PET-MAD-S 1.6 (machine-learned potential) run on Sr6SiSn2 in P-62m finished: lowest optical-branch frequency at the BZ center (negative for an imaginary mode) = 61.43 1/cm
revTPSS run on CdInPS in R3m, Au substituting for Cd, 1 in 7 (remark: doubtful) finished: total magnetic moment per cell = 0.002 μB, maximum local spin moment = 0.000 μB
hybrid DFT (HSE06) run on RbRuF6, (11-20) film, about 8 Å thick finished: ionisation energy = 10.01 eV
DFT (PBEsol) run on Sc3Ga3Al2N8 in P-4, neutral Ga on the Sc site (site 1 of 2), 32-site supercell finished: computed max. energy gap near EF = 2.741 eV, computed energy gap between occupied and unoccupied states = 2.741 eV